Computed values

Crystal & Theory & Result \\
\hline
CHCCHC on Ni(111) & rev-vdW-DF2 & nearest-neighbour C_ads–Ni_surf distance 1.84 angstrom; longest C–C bond in the adsorbed species 1.44 angstrom; C–H bond distance in the adsorbate 1.10 angstrom \\
CCN on Ni-terminated δ-Ni$_2$Si(100), axes b < a < c & rev-vdW-DF2 & nearest-neighbour C_ads–Ni_surf distance 1.88 angstrom; nearest-neighbour C_ads–Si_surf distance 1.98 angstrom; nearest-neighbour N_ads–Ni_surf distance 1.99 angstrom; length of the C–C bond in the adsorbed state 1.38 angstrom; C–N bond distance in the adsorbate 1.21 angstrom \\